## bulk BAs (F-43m) in which Si substitutes for 3.12% of the As (N_Si = 1.1×10²¹ cm⁻³), without spin-orbit coupling, periodic arrangement of neutral dopant atoms, undoped bulk r2SCAN cell dimensions
LAK on r2SCAN geometries results
remark: the same calculation in HSE06 missed its lab check
rigid-band optical mass of the undoped host at the same hole density: 0.357 m_e
unscreened free-carrier plasma energy from rigid emptying of the undoped host's valence bands to the same hole concentration: 2.10 eV

## La-doped cubic SrTiO3 (Pm-3m) with 6.25% of the Sr sites substituted (1.0×10²¹ cm⁻³), without spin-orbit coupling, periodic arrangement of neutral dopant atoms, undoped bulk r2SCAN cell dimensions
HSE06 on r2SCAN geometries results
remark: this method missed its lab check; forms that distort the whole host were lower
optical effective mass for the same electron doping modeled by a rigid Fermi-level shift in the undoped host: 0.692 m_e
unscreened free-carrier plasma energy from rigid filling of the undoped host's conduction bands to the same electron concentration: 1.45 eV

## HfS2 in space group P-3m1 doped to 3.1×10²⁰ cm⁻³ with Br on the S sublattice (1.04% of sites), bulk layered structure, periodically repeated neutral impurities, r2SCAN+rVV10 lattice of the pure host, spin-orbit coupling not included
TASK on r2SCAN+rVV10 geometries results
remark: the same calculation in HSE06 missed its lab check
optical effective mass for the same electron doping modeled by a rigid Fermi-level shift in the undoped host: 0.680 m_e
unscreened free-carrier plasma energy from rigid filling of the undoped host's conduction bands to the same electron concentration: 0.793 eV

## bulk BP (F-43m) in which Si substitutes for 3.12% of the B (N_Si = 1.3×10²¹ cm⁻³), without spin-orbit coupling, periodic arrangement of neutral dopant atoms, undoped bulk r2SCAN cell dimensions
TASK on r2SCAN geometries results
remark: the same calculation in HSE06 missed its lab check
optical effective mass for the same electron doping modeled by a rigid Fermi-level shift in the undoped host: 0.387 m_e
unscreened free-carrier plasma energy from rigid filling of the undoped host's conduction bands to the same electron concentration: 2.19 eV

## Si3Ge:Tl (P-4m2, [Tl] = 7.5×10²⁰ cm⁻³, 2.08% of Si sites), ordered alloy, charge-neutral dopants repeated periodically, Si_2Ge_2-coordinated site, cell at the pristine-host r2SCAN lattice, site symmetry mm2 (C2v), spin-orbit omitted
LAK on r2SCAN geometries results
remark: the same calculation in HSE06 missed its lab check; another form is close in energy, and other methods may prefer it
rigid-band optical mass of the undoped host at the same hole density: 0.359 m_e
unscreened free-carrier plasma energy from rigid emptying of the undoped host's valence bands to the same hole concentration: 1.70 eV

## bulk AlAs (F-43m) in which Cd substitutes for 6.25% of the Al (N_Cd = 1.4×10²¹ cm⁻³), without spin-orbit coupling, periodic arrangement of neutral dopant atoms, undoped bulk r2SCAN cell dimensions
HSE06 on r2SCAN geometries results
remark: this method missed its lab check
rigid-band optical mass of the undoped host at the same hole density: 0.554 m_e
unscreened free-carrier plasma energy from rigid emptying of the undoped host's valence bands to the same hole concentration: 1.84 eV

## bulk BP (F-43m) in which Mg substitutes for 6.25% of the B (N_Mg = 2.7×10²¹ cm⁻³), without spin-orbit coupling, periodic arrangement of neutral dopant atoms, undoped bulk r2SCAN cell dimensions
TASK on r2SCAN geometries results
remark: the same calculation in HSE06 missed its lab check
rigid-band optical mass of the undoped host at the same hole density: 0.403 m_e
unscreened free-carrier plasma energy from rigid emptying of the undoped host's valence bands to the same hole concentration: 3.03 eV

## AlAs (F-43m) with Mg on 3.12% of the Al sites (6.8×10²⁰ cm⁻³), periodic array of neutral dopants, at the undoped r2SCAN lattice, no spin-orbit coupling
HSE06 on r2SCAN geometries results
remark: this method missed its lab check
rigid-band optical mass of the undoped host at the same hole density: 0.531 m_e
unscreened free-carrier plasma energy from rigid emptying of the undoped host's valence bands to the same hole concentration: 1.33 eV

## cubic SrTiO3 (Pm-3m) with F on 4.17% of the O sites (2.1×10²¹ cm⁻³), periodic array of neutral dopants, at the undoped r2SCAN lattice, no spin-orbit coupling
LAK on r2SCAN geometries results
remark: the same calculation in HSE06 missed its lab check; forms that distort the whole host were lower
optical effective mass for the same electron doping modeled by a rigid Fermi-level shift in the undoped host: 0.818 m_e
unscreened free-carrier plasma energy from rigid filling of the undoped host's conduction bands to the same electron concentration: 1.88 eV

## bulk BAs (F-43m) in which Sn substitutes for 6.25% of the B (N_Sn = 2.3×10²¹ cm⁻³), without spin-orbit coupling, periodic arrangement of neutral dopant atoms, undoped bulk r2SCAN cell dimensions
TASK on r2SCAN geometries results
remark: the same calculation in HSE06 missed its lab check
optical effective mass for the same electron doping modeled by a rigid Fermi-level shift in the undoped host: 0.388 m_e
unscreened free-carrier plasma energy from rigid filling of the undoped host's conduction bands to the same electron concentration: 2.85 eV

## anatase TiO2 (I41/amd) with Cl on 3.12% of the O sites (1.8×10²¹ cm⁻³), periodic array of neutral dopants, at the undoped r2SCAN lattice, site symmetry m, no spin-orbit coupling
TASK on r2SCAN geometries results
remark: the same calculation in HSE06 missed its lab check
optical effective mass for the same electron doping modeled by a rigid Fermi-level shift in the undoped host: 1.13 m_e
unscreened free-carrier plasma energy from rigid filling of the undoped host's conduction bands to the same electron concentration: 1.50 eV

## BAs (F-43m) with Si on 1.56% of the As sites (5.7×10²⁰ cm⁻³), periodic array of neutral dopants, at the undoped r2SCAN lattice, no spin-orbit coupling
HSE06 on r2SCAN geometries results
remark: this method missed its lab check
rigid-band optical mass of the undoped host at the same hole density: 0.334 m_e
unscreened free-carrier plasma energy from rigid emptying of the undoped host's valence bands to the same hole concentration: 1.53 eV

## bulk AlSb (F-43m) in which Mg substitutes for 6.25% of the Al (N_Mg = 1.1×10²¹ cm⁻³), periodic dopant array, charge state q = 0, cell fixed to the undoped r2SCAN+rVV10 lattice, no SOC
TASK on r2SCAN geometries results
remark: the same calculation in HSE06 missed its lab check
rigid-band optical mass of the undoped host at the same hole density: 0.435 m_e
unscreened free-carrier plasma energy from rigid emptying of the undoped host's valence bands to the same hole concentration: 1.84 eV

## bulk GaP (F-43m) in which Te substitutes for 6.25% of the P (N_Te = 1.5×10²¹ cm⁻³), without spin-orbit coupling, periodic arrangement of neutral dopant atoms, undoped bulk r2SCAN cell dimensions
HSE06 on r2SCAN geometries results
remark: this method missed its lab check
optical effective mass for the same electron doping modeled by a rigid Fermi-level shift in the undoped host: 0.411 m_e
unscreened free-carrier plasma energy from rigid filling of the undoped host's conduction bands to the same electron concentration: 2.28 eV

## BP (F-43m) with Si replacing 1.56% of the B atoms (6.7×10²⁰ cm⁻³), without spin-orbit coupling, periodic arrangement of neutral dopant atoms, undoped bulk r2SCAN cell dimensions
r2SCAN results
remark: the same calculation in HSE06 missed its lab check
optical effective mass for the same electron doping modeled by a rigid Fermi-level shift in the undoped host: 0.376 m_e
unscreened free-carrier plasma energy from rigid filling of the undoped host's conduction bands to the same electron concentration: 1.57 eV